First-principles data

Within r²SCAN, Ti8C2N3 in C2/m is found to have a formation enthalpy of -1.32 eV per atom. Within r²SCAN, Ni2B in Cmce is found to have a formation enthalpy of -0.23 eV per atom. Experimentally, Ni2B (tetragonal, I4/mcm) has a formation enthalpy of -63.8 kJ/mol, or -0.22 eV/atom (298 K).